First-principles data

At the r2SCAN level, BiPtSe (P213) shows an average volume per atom of 22.9 Å3/atom.
At the r2SCAN level, Th₂Si(P₂O₇)₃ (P2₁/m) shows a formation energy from the elements of -2.80 eV/atom.